rev-vdW-DF2 predicts that RuOF4 adsorbed on Ru(0001) precovered with 23.6 B per nm² (1.02 nm² cell) (remark: this method missed its lab check on clean surfaces; it may split as it lands; the layer has a lower arrangement that the search missed; the search may have missed a lower arrangement of the layer; it binds differently on the clean surface) has a shift in adsorption energy vs. the clean surface (positive if weaker) of -0.12 eV.
optB88-vdW//rev-vdW-DF2 predicts that MoBr4 adsorbed on Mo(110) precovered with 10.7 CO per nm² (1.12 nm² cell) (remark: the same calculation in rev-vdW-DF2 missed its lab check on clean surfaces; it may split as it lands; a ligand has nearly left the adsorbed molecule; an adsorbed state may be short-lived; it binds differently on the clean surface) has a shift in adsorption energy vs. the clean surface (positive if weaker) of 4.43 eV.